Calculated properties

formula	theory	remark	log10 of the compensating charge per cm³
WS2 with Ta impurities at 10^15.8 cm⁻³, grown at 1100 °C under conditions corresponding to 0.7 on a scale from anion-poor (0) to anion-rich (1)	VASP (PBEsol with hybrid band edges)	an upper limit	12